Tl6TeO12 [R-3] was studied in HSE, where its calculated least direct gap equals 0.81 eV, its calculated band gap with spin-orbit coupling equals 0.81 eV and its calculated least direct gap with spin-orbit coupling equals 0.81 eV. Within r2SCAN+rVV10, NaLiPaI6 [P-31c] is found to have an energy above hull of 12 meV/atom, a cohesive energy of 3.30 eV/atom, a density of 4.89 g/cm³ and a formation energy with spin-orbit coupling of -1.251 eV/atom. Within r²SCAN, Sc4Pd2AgGa [R-3m] is found to have a colour CIELAB (L*) of 66, a colour CIELAB (a*) of 7, a colour CIELAB (b*) of 6 and a colour CIELAB (C*) of 9. Within r²SCAN, BaPd6O12 [C2/m, no. 12] is found to have a volume of 12.3 Å³ per atom. Within r2SCAN+rVV10 shifted to the HSE06 gap, RbAgCu2I4 [I222, no. 23] is found to have a refractive index at long wavelengths of 2.05, an electronic permittivity of 4.19, a refractive index at 589 nm of 2.13, a birefringence at long wavelengths of 0.120, a birefringence at 589 nm of 0.124 and a Abbe number of 17. Within r2SCAN+rVV10, Cs2CeTm2S6 [C2/m, no. 12] is found to have a mean Bader basin volume (Cs) of 37.1 Å³, a mean Bader basin volume (Ce) of 18.3 Å³, a mean Bader basin volume (Tm) of 14.5 Å³ and a mean Bader basin volume (S) of 32.8 Å³. GdLuS3 [Cmcm, no. 63] was studied in r2SCAN shifted to the HSE06 gap, where its refractive index at long wavelengths equals 2.58, its electronic permittivity equals 6.67, its refractive index at 589 nm equals 2.78, its birefringence at long wavelengths equals 0.089, its birefringence at 589 nm equals 0.121 and its onset of direct absorption at 1 per μm equals 2.56 eV. AgAu4ZnAl2 [R-3m] was studied in r²SCAN, where its interband ε2 (0.5 eV) equals 22, its interband ε2 (0.75 eV) equals 21, its interband ε2 (1 eV) equals 16, its interband ε2 (1.25 eV) equals 13, its interband ε2 (1.5 eV) equals 17 and its interband ε2 (2 eV) equals 19. Pd5Pt4Zn [Pmmm, no. 47] was studied in r²SCAN, where its volume equals 14.9 Å³ per atom. The Mössbauer hyperfine parameters of 119Sn in CrTi3Sn2(PO4)6 [R3, no. 146] was studied in r²SCAN, where its mean isomer shift against CaSnO3 or SnO2 equals 3.93 mm/s. Within HSE, Zn(AsF6)2 [P-1, no. 2] is found to have a calculated least direct gap of 7.14 eV and a calculated band gap with spin-orbit coupling of 7.03 eV. YPtP [P63/mmc, no. 194] was studied in r²SCAN, where its plasma frequency equals 3.93 eV, its rms Fermi velocity equals 5.19 ×10⁵ m/s, its resistivity times mean free path equals 18.3 ×10⁻¹⁶ Ω m², its lowest plasma frequency equals 3.03 eV, its highest plasma frequency equals 4.31 eV and its resistivity times mean free path along best axis equals 16.4 ×10⁻¹⁶ Ω m². SrAu8Bi3 [R3m, no. 160] was studied in r²SCAN, where its elastic constant (C11) equals 130 GPa, its elastic constant (C12) equals 86.5 GPa, its elastic constant (C13) equals 72.2 GPa, its elastic constant (C33) equals 130 GPa, its elastic constant (C44) equals 20.1 GPa and its elastic constant (C14) equals -0.6 GPa. Within r²SCAN, Ru3Al2B2 [Cmmm] is found to have a colour CIELAB (L*) of 73, a colour CIELAB (a*) of 0.00, a colour CIELAB (b*) of 5 and a colour CIELAB (C*) of 5. Sc2PdAl6 [P-3m1, no. 164] was studied in r²SCAN, where its states at the Fermi level equals 0.46 per eV per atom. CsAcPtO3 [C2/m, no. 12] was studied in HSE, where its calculated band gap equals 2.02 eV.